* 1T-TaS2 (P-3m1), Pb replacing Ta, 11.1% Pb: optB88-vdW (remark: doubtful: the cells may differ in a second way, such as a distortion that only some of them made, so their differences needn't come from the stated change) density of electronic states g(E) within roughly 0.4 eV on either side of the Fermi level 0.391 states/eV per atom
* δ′-NbN (P6_3/mmc), Ga replacing Nb, 1 in 24: AM05 density of electronic states g(E) within roughly 0.4 eV on either side of the Fermi level 0.257 states/eV per atom
* Au-Cu-Zn compound Au12Cu3Zn (P4/mmm): optB86b-vdW (remark: doubtful) density of electronic states g(E) within roughly 0.4 eV on either side of the Fermi level 0.323 states/eV per atom
* orthorhombic SrCuO2: vdW-DF3-opt2 density of electronic states g(E) within roughly 0.4 eV on either side of the Fermi level 0.179 states/eV per atom
* Mg-W-Pd compound Mg2WPd9 (P4/mmm), Sn replacing Mg, 1 in 8: GAM density of electronic states g(E) within roughly 0.4 eV on either side of the Fermi level 0.583 states/eV per atom
* yttrium lutetium copper carbide Y3LuCu4C4 (I-42m): optPBE-vdW density of electronic states g(E) within roughly 0.4 eV on either side of the Fermi level 0.346 states/eV per atom
* HfZr7N8 (P-6m2): LDA (VWN) density of electronic states g(E) within roughly 0.4 eV on either side of the Fermi level 0.276 states/eV per atom
* Ta-Sn compound TaSn2 (I4/mcm), neutral vacant Ta site, 24-atom cell: optPBE-vdW density of electronic states g(E) within roughly 0.4 eV on either side of the Fermi level 0.641 states/eV per atom
* Y6GeP2Se3 (P-1), neutral P antisite on the Se site (site 2 of 2), 36-atom cell: DFT-r2SCAN density of electronic states g(E) within roughly 0.4 eV on either side of the Fermi level 0.253 states/eV per atom
* La-Y-Hf compound LaY3Hf3 (Amm2): DFT-HSE06 density of electronic states g(E) within roughly 0.4 eV on either side of the Fermi level 1.092 states/eV per atom, mixing enthalpy with respect to I4/mmm Y4Hf3 and I4/mmm La4Hf3 9.340 meV/atom
* Au-Ag compound Au5Ag (Amm2): DFT-PBEsol (remark: doubtful) density of electronic states g(E) within roughly 0.4 eV on either side of the Fermi level 0.309 states/eV per atom
* Sr-Ca-Au compound Sr2CaAu (Cmcm), Y replacing Ca, 1 in 6: OFR2 density of electronic states g(E) within roughly 0.4 eV on either side of the Fermi level 1.029 states/eV per atom
* HfSnS2Te2 (P3m1), neutral Te-on-Sn antisite (next to 6 Te), 36-atom cell: HISS density of electronic states g(E) within roughly 0.4 eV on either side of the Fermi level 0.201 states/eV per atom
* gold indium tin antimonide Au4In3Sn3Sb2 (Cm): mBEEF density of electronic states g(E) within roughly 0.4 eV on either side of the Fermi level 0.379 states/eV per atom
* SnGe4C (I-4m2), P replacing Ge (next to 2 Ge and 2 Sn), 1 in 20: WC density of electronic states g(E) within roughly 0.4 eV on either side of the Fermi level 0.193 states/eV per atom
* HfNbPtS6 (P3m1), neutral Pt interstitial, 36-atom cell: rMS-RPBEl density of electronic states g(E) within roughly 0.4 eV on either side of the Fermi level 0.259 states/eV per atom